Relaxed structures from a DFT study of S on C's site next to vanadium (V, which isn't a vacancy) on Si's site in SiC (P63mc)

They can include metastable forms and reference structures, such as a clean host or a free molecule. Learned potentials proposed many of the starting structures, and made any amorphous part.

A periodic cell (C199SSi199V, charge +2, net moment 1 μB), relaxed in HSE06:
400
Lattice="15.3638 0 0 -7.6819 13.3055 0 0 0 20.1123" pbc="T T T"
Si 0 0 -0.001
Si 3.071 -0.001 -0.001
Si 6.145 0.001 0.002
Si 9.219 0.001 0.002
Si 12.293 -0.001 -0.001
Si -1.535 2.661 -0.001
Si 1.535 2.661 -0.001
Si 4.61 2.661 0.002
Si 7.682 2.662 0.002
Si 10.754 2.661 0.002
Si -3.072 5.323 0.001
Si 0 5.323 0
Si 3.072 5.323 0.001
Si 6.147 5.323 0.002
Si 9.217 5.323 0.002
Si -4.609 7.985 -0.001
Si -1.536 7.984 0
Si 1.536 7.984 0
Si 4.609 7.985 -0.001
Si -6.146 10.645 -0.001
Si -3.074 10.644 0
Si 0 10.644 0.001
Si 3.073 10.644 0
Si 6.146 10.645 -0.001
C 0 0.001 1.883
C 3.072 0 1.883
C 6.146 0.003 1.891
C 9.218 0.003 1.891
C 12.292 0 1.883
C -1.536 2.662 1.884
C 1.536 2.662 1.884
C 4.612 2.661 1.89
C 7.682 2.662 1.891
C 10.752 2.661 1.89
C -3.072 5.323 1.885
C 0 5.323 1.885
C 3.072 5.323 1.885
C 6.148 5.322 1.89
C 9.216 5.322 1.89
C -4.608 7.984 1.883
C -1.536 7.984 1.885
C 1.536 7.984 1.885
C 4.608 7.984 1.883
C 7.682 7.986 1.881
C -6.146 10.645 1.883
C -3.073 10.645 1.884
C 0 10.645 1.886
C 3.073 10.645 1.884
C 6.146 10.645 1.883
Si 0 1.774 2.51
Si 3.07 1.773 2.508
Si 6.149 1.777 2.519
Si 9.215 1.777 2.519
Si 12.294 1.773 2.508
Si -1.536 4.436 2.512
Si 1.536 4.436 2.512
Si 4.607 4.437 2.511
Si 7.682 4.432 2.519
Si 10.757 4.437 2.511
Si -3.072 7.098 2.511
Si 0 7.097 2.512
Si 3.072 7.098 2.511
Si 6.146 7.101 2.507
Si 9.218 7.101 2.507
Si -4.61 9.759 2.51
Si -1.537 9.757 2.512
Si 1.537 9.757 2.512
Si 4.61 9.759 2.51
Si 7.682 9.76 2.51
Si -6.147 12.419 2.51
Si -3.076 12.418 2.508
Si 0 12.417 2.511
Si 3.076 12.418 2.508
Si 6.147 12.419 2.51
C 0 1.774 4.402
C 3.069 1.772 4.399
C 6.151 1.778 4.428
C 9.213 1.778 4.428
C 12.295 1.772 4.399
C -1.536 4.436 4.404
C 1.536 4.436 4.404
C 4.607 4.437 4.403
C 7.682 4.431 4.427
C 10.756 4.437 4.403
C -3.073 7.098 4.404
C 0 7.097 4.405
C 3.073 7.098 4.404
C 6.146 7.104 4.397
C 9.218 7.104 4.397
C -4.61 9.759 4.402
C -1.537 9.758 4.405
C 1.537 9.758 4.405
C 4.61 9.759 4.402
C 7.682 9.76 4.402
C -6.147 12.419 4.403
C -3.077 12.418 4.4
C 0 12.418 4.405
C 3.077 12.418 4.4
C 6.147 12.419 4.403
Si 0 0 5.022
Si 3.068 -0.001 5.02
Si 12.295 -0.001 5.02
Si -1.533 2.662 5.02
Si 1.533 2.662 5.02
Si 4.596 2.662 5.012
Si 10.768 2.662 5.012
Si -3.069 5.325 5.022
Si 0 5.324 5.023
Si 3.069 5.325 5.022
Si 6.139 5.336 5.01
Si 9.225 5.336 5.01
Si -4.608 7.988 5.019
Si -1.536 7.983 5.023
Si 1.536 7.983 5.023
Si 4.608 7.988 5.019
Si 7.682 7.989 5.019
Si -6.146 10.646 5.022
Si -3.075 10.643 5.02
Si 0 10.641 5.022
Si 3.075 10.643 5.02
Si 6.146 10.646 5.022
Si -1.543 13.297 5.011
Si 1.543 13.297 5.011
Si 7.682 2.664 5.052
C 0 -0.001 6.91
C 3.069 -0.001 6.909
C 12.294 -0.001 6.909
C -1.531 2.66 6.908
C 1.531 2.66 6.908
C 4.585 2.656 6.895
C 10.779 2.656 6.895
C -3.071 5.325 6.912
C 0 5.323 6.911
C 3.071 5.325 6.912
C 6.139 5.35 6.89
C 9.225 5.35 6.89
C -4.608 7.991 6.907
C -1.536 7.984 6.911
C 1.536 7.984 6.911
C 4.608 7.991 6.907
C 7.682 7.989 6.908
C -6.147 10.646 6.91
C -3.078 10.642 6.908
C 0 10.643 6.913
C 3.078 10.642 6.908
C 6.147 10.646 6.91
C -1.554 13.29 6.9
C 1.554 13.29 6.9
C 7.682 2.67 7.051
Si 7.682 0.793 7.49
Si 1.532 0.887 7.537
Si 4.597 0.885 7.532
Si 10.767 0.885 7.532
Si 13.832 0.887 7.537
Si 0 3.55 7.536
Si 3.053 3.552 7.536
Si 6.054 3.607 7.51
Si 9.309 3.607 7.51
Si 12.311 3.552 7.536
Si -1.533 6.212 7.539
Si 1.533 6.212 7.539
Si 4.598 6.227 7.535
Si 7.682 6.222 7.529
Si 10.766 6.227 7.535
Si -3.072 8.87 7.536
Si 0 8.866 7.539
Si 3.072 8.87 7.536
Si 6.145 8.875 7.536
Si 9.219 8.875 7.536
Si -4.613 11.53 7.537
Si -1.545 11.511 7.537
Si 1.545 11.511 7.537
Si 4.613 11.53 7.537
Si 7.682 11.532 7.538
C 7.682 0.723 9.405
C 1.533 0.887 9.432
C 4.603 0.886 9.429
C 10.761 0.886 9.429
C 13.831 0.887 9.432
V 7.681 2.605 9.366
C 3.047 3.549 9.431
C 12.317 3.549 9.431
C 0 3.551 9.429
C 6.016 3.626 9.377
C 9.347 3.626 9.377
C -1.534 6.211 9.432
C 1.534 6.211 9.432
C 4.597 6.23 9.43
C 7.682 6.215 9.428
C 10.767 6.23 9.43
C -3.071 8.868 9.429
C 0 8.867 9.433
C 3.071 8.868 9.429
C 6.145 8.874 9.431
C 9.219 8.874 9.431
C -4.612 11.53 9.432
C -1.55 11.505 9.431
C 1.55 11.505 9.431
C 4.611 11.53 9.432
C 7.682 11.532 9.432
Si 4.57 2.661 10.045
Si 10.793 2.662 10.045
Si 6.13 5.358 10.043
Si 9.233 5.358 10.043
Si 7.682 7.995 10.05
Si -1.522 2.66 10.052
Si 1.522 2.66 10.052
Si -3.066 5.327 10.051
Si 0 5.323 10.053
Si 3.066 5.327 10.051
Si -4.605 7.996 10.052
Si -1.536 7.982 10.053
Si 1.536 7.982 10.053
Si 4.605 7.996 10.052
Si -3.085 10.63 10.053
Si 0 10.633 10.053
Si 3.085 10.63 10.053
Si 6.149 10.646 10.053
Si 9.215 10.646 10.053
Si -4.622 13.3 10.051
Si -1.579 13.261 10.05
Si 1.579 13.261 10.05
Si 4.622 13.3 10.051
Si 7.682 13.303 10.053
S 7.682 2.653 11.742
C 0 0 11.941
C -1.524 2.664 11.939
C 1.524 2.664 11.939
C 4.573 2.664 11.938
C 10.791 2.664 11.938
C -3.071 5.323 11.94
C 0 5.324 11.94
C 3.071 5.323 11.94
C 6.125 5.352 11.937
C 9.239 5.352 11.937
C -4.601 7.992 11.939
C -1.535 7.982 11.94
C 1.535 7.982 11.94
C 4.601 7.992 11.939
C 7.682 7.988 11.94
C -6.146 10.644 11.941
C -3.078 10.631 11.94
C 0 10.641 11.941
C 3.077 10.631 11.94
C 6.146 10.644 11.941
C -4.614 13.303 11.941
C -1.553 13.27 11.939
C 1.553 13.271 11.939
C 4.614 13.303 11.941
Si 5.943 1.658 12.633
Si 9.421 1.658 12.633
Si 0 1.772 12.575
Si 3.031 1.769 12.575
Si 12.333 1.769 12.575
Si -1.531 4.437 12.572
Si 1.531 4.437 12.572
Si 4.594 4.444 12.583
Si 10.77 4.444 12.583
Si 7.682 4.667 12.629
Si -3.069 7.099 12.573
Si 0 7.096 12.571
Si 3.068 7.099 12.573
Si 6.13 7.134 12.575
Si 9.234 7.134 12.575
Si -4.612 9.758 12.575
Si -1.538 9.75 12.573
Si 1.538 9.75 12.573
Si 4.612 9.758 12.575
Si 7.682 9.764 12.573
Si -6.153 12.414 12.573
Si -3.101 12.383 12.577
Si 0 12.398 12.585
Si 3.1 12.383 12.577
Si 6.152 12.414 12.573
C 0 1.773 14.464
C 3.068 1.773 14.464
C 6.134 1.766 14.467
C 9.23 1.766 14.467
C 12.296 1.773 14.464
C -1.536 4.435 14.463
C 1.536 4.435 14.463
C 4.608 4.435 14.467
C 7.682 4.446 14.465
C 10.756 4.435 14.467
C -3.073 7.097 14.463
C 0 7.096 14.462
C 3.073 7.097 14.463
C 6.144 7.1 14.463
C 9.22 7.1 14.463
C -4.61 9.757 14.464
C -1.537 9.757 14.463
C 1.537 9.757 14.463
C 4.61 9.757 14.464
C 7.682 9.758 14.462
C -6.147 12.418 14.463
C -3.076 12.414 14.464
C 0 12.417 14.468
C 3.076 12.414 14.464
C 6.147 12.418 14.463
Si 0 -0.001 15.089
Si -1.531 2.663 15.091
Si 1.531 2.663 15.091
Si 4.59 2.668 15.102
Si 7.682 2.66 15.075
Si 10.774 2.668 15.102
Si -3.065 5.326 15.09
Si 0 5.324 15.087
Si 3.065 5.326 15.09
Si 6.13 5.335 15.101
Si 9.234 5.335 15.101
Si -4.605 7.987 15.091
Si -1.535 7.982 15.087
Si 1.535 7.982 15.087
Si 4.605 7.987 15.091
Si 7.682 7.989 15.09
Si -6.146 10.644 15.088
Si -3.074 10.638 15.091
Si 0 10.635 15.091
Si 3.074 10.638 15.091
Si 6.146 10.644 15.088
Si -4.615 13.302 15.091
Si -1.54 13.285 15.102
Si 1.54 13.285 15.102
Si 4.615 13.302 15.091
C 0 0 16.97
C 3.072 0 16.971
C 6.145 -0.001 16.975
C 9.219 -0.001 16.975
C 12.291 0 16.971
C -1.536 2.662 16.972
C 1.536 2.662 16.972
C 4.608 2.661 16.975
C 7.682 2.661 16.954
C 10.756 2.661 16.975
C -3.073 5.322 16.972
C 0 5.322 16.97
C 3.073 5.322 16.972
C 6.146 5.323 16.974
C 9.218 5.323 16.974
C -4.609 7.983 16.972
C -1.536 7.983 16.97
C 1.536 7.983 16.97
C 4.609 7.983 16.972
C 7.682 7.984 16.971
C -6.146 10.645 16.97
C -3.073 10.644 16.972
C 0 10.644 16.972
C 3.072 10.644 16.972
C 6.146 10.645 16.97
Si 1.535 0.887 17.602
Si 4.606 0.885 17.605
Si 7.682 0.886 17.602
Si 10.758 0.885 17.605
Si 13.829 0.887 17.602
Si 0 3.55 17.602
Si 3.069 3.55 17.605
Si 6.145 3.549 17.601
Si 9.219 3.549 17.601
Si 12.295 3.55 17.605
Si -1.535 6.21 17.602
Si 1.535 6.21 17.602
Si 4.606 6.212 17.605
Si 7.682 6.213 17.605
Si 10.758 6.212 17.605
Si -3.072 8.87 17.602
Si 0 8.868 17.602
Si 3.071 8.87 17.602
Si 6.145 8.872 17.601
Si 9.219 8.872 17.601
Si -4.61 11.53 17.602
Si -1.537 11.527 17.606
Si 1.537 11.527 17.606
Si 4.61 11.53 17.602
Si 7.682 11.532 17.601
C 1.536 0.888 19.49
C 4.609 0.887 19.493
C 7.682 0.89 19.491
C 10.755 0.887 19.493
C 13.828 0.888 19.49
C 0 3.549 19.491
C 3.074 3.548 19.493
C 6.147 3.547 19.49
C 9.216 3.547 19.49
C 12.29 3.548 19.493
C -1.536 6.21 19.491
C 1.536 6.21 19.491
C 4.61 6.209 19.493
C 7.682 6.21 19.492
C 10.754 6.209 19.493
C -3.072 8.871 19.491
C 0 8.871 19.491
C 3.072 8.871 19.491
C 6.145 8.871 19.49
C 9.219 8.871 19.49
C -4.609 11.532 19.49
C -1.536 11.533 19.494
C 1.536 11.533 19.494
C 4.609 11.532 19.49
C 7.682 11.532 19.49
Si 7.682 7.986 20.11

A periodic cell (C199SSi199V, charge +1, net moment 2 μB), relaxed in HSE06:
400
Lattice="15.3638 0 0 -7.6819 13.3055 0 0 0 20.1123" pbc="T T T"
Si 0 0 -0.001
Si 3.071 -0.001 -0.001
Si 6.145 0.001 0.003
Si 9.219 0.001 0.003
Si 12.293 -0.001 -0.001
Si -1.535 2.661 0
Si 1.535 2.661 0
Si 4.61 2.66 0.003
Si 7.682 2.661 0.003
Si 10.754 2.66 0.003
Si -3.072 5.323 0.002
Si 0 5.323 0.001
Si 3.072 5.323 0.002
Si 6.146 5.322 0.003
Si 9.217 5.322 0.003
Si -4.609 7.984 0
Si -1.536 7.983 0.001
Si 1.536 7.983 0.001
Si 4.608 7.984 0
Si 7.682 7.985 -0.001
Si -6.146 10.645 -0.001
Si -3.073 10.644 0
Si 0 10.643 0.002
Si 3.073 10.644 0
Si 6.146 10.645 -0.001
C 0 0 1.883
C 3.071 -0.001 1.881
C 6.146 0.002 1.888
C 9.218 0.002 1.888
C 12.292 -0.001 1.881
C -1.536 2.662 1.883
C 1.536 2.662 1.883
C 4.611 2.66 1.888
C 7.682 2.661 1.888
C 10.753 2.66 1.888
C -3.072 5.323 1.885
C 0 5.323 1.885
C 3.072 5.323 1.885
C 6.147 5.321 1.888
C 9.216 5.321 1.888
C -4.608 7.984 1.883
C -1.536 7.983 1.885
C 1.536 7.983 1.885
C 4.608 7.984 1.883
C 7.682 7.985 1.881
C -6.146 10.645 1.883
C -3.073 10.644 1.883
C 0 10.644 1.885
C 3.073 10.644 1.883
C 6.146 10.645 1.883
Si 0 1.773 2.511
Si 3.07 1.772 2.509
Si 6.149 1.776 2.522
Si 9.214 1.776 2.522
Si 12.294 1.772 2.509
Si -1.536 4.435 2.513
Si 1.536 4.435 2.513
Si 4.607 4.436 2.513
Si 7.682 4.431 2.522
Si 10.756 4.436 2.513
Si -3.073 7.097 2.513
Si 0 7.096 2.514
Si 3.072 7.097 2.513
Si 6.146 7.099 2.509
Si 9.218 7.099 2.509
Si -4.61 9.758 2.511
Si -1.537 9.757 2.513
Si 1.537 9.757 2.513
Si 4.61 9.758 2.511
Si 7.682 9.758 2.511
Si -6.146 12.418 2.511
Si -3.076 12.417 2.509
Si 0 12.417 2.513
Si 3.076 12.417 2.509
Si 6.146 12.418 2.511
C 0 1.773 4.401
C 3.068 1.771 4.396
C 6.15 1.777 4.422
C 9.213 1.777 4.422
C 12.296 1.771 4.396
C -1.536 4.435 4.404
C 1.536 4.435 4.404
C 4.607 4.436 4.402
C 7.682 4.43 4.422
C 10.756 4.436 4.402
C -3.073 7.097 4.404
C 0 7.096 4.405
C 3.073 7.097 4.404
C 6.146 7.102 4.396
C 9.218 7.102 4.396
C -4.61 9.758 4.401
C -1.537 9.757 4.404
C 1.537 9.757 4.404
C 4.61 9.758 4.401
C 7.682 9.759 4.402
C -6.147 12.418 4.402
C -3.078 12.416 4.396
C 0 12.417 4.402
C 3.078 12.416 4.396
C 6.147 12.418 4.402
Si 0 -0.001 5.023
Si -1.534 2.66 5.021
Si 1.534 2.66 5.021
Si 4.599 2.659 5.014
Si 10.765 2.659 5.014
Si -3.072 5.323 5.025
Si 0 5.322 5.025
Si 3.072 5.323 5.025
Si 6.142 5.332 5.014
Si 9.222 5.332 5.014
Si -4.609 7.986 5.021
Si -1.536 7.983 5.025
Si 1.536 7.983 5.025
Si 4.609 7.986 5.021
Si 7.682 7.987 5.021
Si -6.146 10.645 5.023
Si -3.075 10.643 5.021
Si 0 10.643 5.025
Si 3.075 10.643 5.021
Si 6.146 10.645 5.023
Si -4.612 13.304 5.021
Si -1.543 13.298 5.014
Si 1.543 13.298 5.014
Si 4.612 13.304 5.021
Si 7.682 2.661 5.069
C 0 -0.001 6.91
C -1.531 2.659 6.907
C 1.531 2.659 6.907
C 4.585 2.654 6.889
C 10.778 2.654 6.889
C -3.071 5.323 6.913
C 0 5.322 6.912
C 3.071 5.323 6.913
C 6.14 5.346 6.889
C 9.224 5.346 6.889
C -4.609 7.989 6.907
C -1.536 7.983 6.912
C 1.536 7.983 6.912
C 4.608 7.989 6.907
C 7.682 7.987 6.909
C -6.147 10.645 6.91
C -3.078 10.641 6.907
C 0 10.643 6.913
C 3.078 10.641 6.907
C 6.147 10.645 6.91
C -4.612 13.304 6.909
C -1.554 13.289 6.889
C 1.554 13.289 6.889
C 4.612 13.304 6.909
C 7.682 2.661 7.023
Si 7.682 0.798 7.52
Si 1.534 0.886 7.537
Si 4.605 0.885 7.53
Si 10.759 0.885 7.53
Si 13.83 0.886 7.537
Si 0 3.548 7.536
Si 3.059 3.547 7.537
Si 12.305 3.547 7.537
Si 6.068 3.593 7.52
Si 9.296 3.593 7.52
Si -1.535 6.21 7.539
Si 1.535 6.21 7.539
Si 4.603 6.222 7.537
Si 7.682 6.214 7.53
Si 10.761 6.222 7.537
Si -3.073 8.871 7.536
Si 0 8.869 7.539
Si 3.073 8.871 7.536
Si 6.145 8.873 7.537
Si 9.219 8.873 7.537
Si -4.611 11.53 7.537
Si -1.544 11.52 7.537
Si 1.544 11.52 7.537
Si 4.611 11.53 7.537
Si 7.682 11.532 7.538
C 7.682 0.684 9.365
C 1.533 0.886 9.432
C 4.608 0.886 9.429
C 10.756 0.886 9.429
C 13.831 0.886 9.432
C 3.037 3.547 9.432
C 12.327 3.547 9.432
C 0 3.55 9.429
C 5.97 3.65 9.365
C 9.394 3.65 9.365
C -1.533 6.211 9.433
C 1.533 6.211 9.433
C 4.592 6.241 9.432
C 7.682 6.211 9.429
C 10.772 6.241 9.432
C -3.071 8.87 9.429
C 0 8.867 9.433
C 3.071 8.87 9.429
C 6.145 8.874 9.432
C 9.219 8.874 9.432
C -4.612 11.53 9.432
C -1.555 11.501 9.432
C 1.555 11.501 9.432
C 4.612 11.53 9.432
C 7.682 11.532 9.432
V 7.682 2.661 9.486
Si 4.572 2.669 10.038
Si 10.792 2.669 10.038
Si -3.067 5.325 10.048
Si 3.067 5.325 10.048
Si 6.121 5.351 10.038
Si 9.243 5.351 10.038
Si 7.682 7.989 10.048
Si 0 10.638 10.048
Si -4.614 13.303 10.048
Si -1.549 13.27 10.038
Si 1.549 13.27 10.038
Si 4.614 13.303 10.048
Si -1.521 2.66 10.05
Si 1.52 2.66 10.05
Si 0 5.323 10.051
Si -4.603 7.998 10.05
Si -1.536 7.983 10.051
Si 1.536 7.983 10.051
Si 4.602 7.998 10.05
Si -3.082 10.631 10.05
Si 3.082 10.631 10.05
Si 6.148 10.646 10.052
Si 9.216 10.646 10.052
Si -7.682 13.303 10.052
S 7.682 2.661 11.79
C 0 0 11.941
C -1.523 2.663 11.94
C 1.523 2.663 11.94
C 4.571 2.664 11.94
C 10.793 2.664 11.94
C -3.072 5.323 11.94
C 0 5.324 11.939
C 3.071 5.323 11.94
C 6.124 5.354 11.94
C 9.239 5.354 11.94
C -4.601 7.994 11.94
C -1.535 7.983 11.939
C 1.535 7.983 11.939
C 4.601 7.994 11.94
C 7.682 7.989 11.941
C -6.146 10.645 11.941
C -3.078 10.632 11.94
C 0 10.643 11.94
C 3.078 10.632 11.94
C 6.146 10.645 11.941
C -4.614 13.303 11.941
C -1.553 13.271 11.94
C 1.553 13.271 11.94
C 4.614 13.303 11.941
Si 5.943 1.657 12.635
Si 9.421 1.657 12.635
Si 0 1.772 12.574
Si 3.033 1.77 12.573
Si 12.331 1.77 12.573
Si -1.532 4.437 12.57
Si 1.532 4.437 12.57
Si 4.596 4.443 12.581
Si 10.768 4.443 12.581
Si 7.682 4.669 12.635
Si -3.069 7.099 12.57
Si 0 7.096 12.569
Si 3.069 7.099 12.57
Si 6.129 7.133 12.573
Si 9.234 7.133 12.573
Si -4.611 9.759 12.574
Si -1.537 9.753 12.57
Si 1.537 9.753 12.57
Si 4.611 9.759 12.574
Si 7.682 9.764 12.57
Si -6.151 12.415 12.57
Si -3.096 12.386 12.573
Si 0 12.403 12.581
Si 3.096 12.386 12.573
Si 6.151 12.415 12.57
C 0 1.773 14.464
C 3.067 1.773 14.464
C 6.131 1.766 14.474
C 9.233 1.766 14.474
C 12.297 1.773 14.464
C -1.536 4.435 14.462
C 1.536 4.435 14.462
C 4.608 4.436 14.469
C 10.755 4.436 14.469
C 7.682 4.452 14.474
C -3.073 7.097 14.462
C 0 7.096 14.461
C 3.073 7.097 14.462
C 6.144 7.102 14.464
C 9.22 7.102 14.464
C -4.61 9.758 14.465
C -1.537 9.757 14.462
C 1.537 9.757 14.462
C 4.61 9.758 14.465
C 7.682 9.759 14.462
C -6.147 12.418 14.462
C -3.077 12.414 14.464
C 0 12.418 14.469
C 3.076 12.414 14.464
C 6.147 12.418 14.462
Si 0 -0.001 15.087
Si -1.531 2.663 15.089
Si 1.531 2.663 15.089
Si 4.589 2.668 15.103
Si 7.682 2.661 15.076
Si 10.774 2.668 15.103
Si -3.066 5.326 15.089
Si 0 5.324 15.085
Si 3.066 5.326 15.089
Si 6.13 5.336 15.103
Si 9.234 5.336 15.103
Si -4.605 7.987 15.089
Si -1.535 7.983 15.085
Si 1.535 7.983 15.085
Si 4.605 7.987 15.089
Si 7.682 7.99 15.089
Si -6.146 10.645 15.087
Si -3.074 10.639 15.089
Si 0 10.637 15.089
Si 3.074 10.639 15.089
Si 6.146 10.645 15.087
Si -4.615 13.302 15.089
Si -1.541 13.285 15.103
Si 1.541 13.285 15.103
Si 4.615 13.302 15.089
C 0 0 16.97
C 3.072 0 16.971
C 12.292 0 16.971
C -1.536 2.662 16.972
C 1.536 2.662 16.972
C 4.607 2.661 16.976
C 7.682 2.661 16.956
C 10.757 2.661 16.976
C -3.072 5.323 16.972
C 0 5.323 16.97
C 3.072 5.323 16.972
C 6.144 5.324 16.976
C 9.219 5.324 16.976
C -4.608 7.983 16.972
C -1.536 7.983 16.97
C 1.536 7.983 16.97
C 4.608 7.983 16.972
C 7.682 7.984 16.971
C -6.146 10.645 16.97
C -3.072 10.644 16.972
C 0 10.644 16.972
C 3.072 10.644 16.972
C 6.146 10.645 16.97
C -1.538 13.304 16.976
C 1.537 13.304 16.976
Si 1.535 0.887 17.601
Si 4.606 0.885 17.605
Si 7.682 0.886 17.602
Si 10.758 0.885 17.605
Si 13.829 0.887 17.601
Si 0 3.55 17.602
Si 6.144 3.549 17.602
Si 9.219 3.549 17.602
Si 3.069 3.55 17.606
Si 12.295 3.55 17.606
Si -1.535 6.21 17.601
Si 1.535 6.21 17.601
Si 4.605 6.212 17.606
Si 7.682 6.213 17.605
Si 10.758 6.212 17.606
Si -3.071 8.87 17.602
Si 0 8.869 17.601
Si 3.071 8.87 17.602
Si 6.145 8.872 17.601
Si 9.219 8.872 17.601
Si -4.61 11.53 17.601
Si -1.537 11.527 17.606
Si 1.537 11.527 17.606
Si 4.61 11.53 17.601
Si 7.682 11.532 17.6
C 1.536 0.888 19.489
C 4.609 0.887 19.492
C 7.682 0.889 19.49
C 10.755 0.887 19.492
C 13.828 0.888 19.489
C 0 3.549 19.49
C 3.073 3.548 19.493
C 6.147 3.547 19.49
C 9.217 3.547 19.49
C 12.29 3.548 19.493
C -1.536 6.209 19.491
C 1.536 6.209 19.491
C 4.609 6.209 19.493
C 7.682 6.21 19.492
C 10.754 6.209 19.493
C -3.072 8.87 19.49
C 0 8.87 19.491
C 3.072 8.87 19.49
C 6.145 8.871 19.489
C 9.219 8.871 19.489
C -4.609 11.531 19.489
C -1.536 11.532 19.493
C 1.536 11.532 19.493
C 4.609 11.531 19.489
C 7.682 11.532 19.489
